crystal & symmetry & functional & remark & net magnetic moment [μB/atom] & experiment \\
\hline
Mn₂Sn₃Si₄ & I4/mmm & r2SCAN & - & 0.00 & - \\
BaTi₂O₄ & P2/c & r2SCAN+U & - & 0.00 & - \\
KCuNiF6 & P2/m & r2SCAN+U & - & 0.00 & - \\
AlSnAsO4 & Pmc21 & r2SCAN+rVV10 & - & 0.00 & - \\
Sb₃Te₇ & P3̄m1 & r2SCAN+rVV10 & - & 0.00 & - \\
D022 Mn₃Ge & - & r2SCAN & - & 0.29 & saturation moment per atom = 0.23 μB (D0_22, 298 K, composition Mn3.4Ge) \\
Ca₃Y₂Sb₄ & P4₁ & r2SCAN & - & 0.00 & - \\
ordered BiSb₁.₅P₁.₅ & P1̄ & r2SCAN+rVV10 & - & 0.00 & - \\
GeB2Se5 & P42/mcm & r2SCAN+rVV10 & - & 0.00 & - \\
ordered Hg₀.₅Zn₀.₅SnSb₂ & I4̄ & r2SCAN+rVV10 & - & 0.00 & - \\
TbSn3Bi5 & P4/mmm & r2SCAN+rVV10 & 4f moments left out & 0.00 & - \\
MoTcP2 & P-6m2 & r2SCAN & - & 0.00 & - \\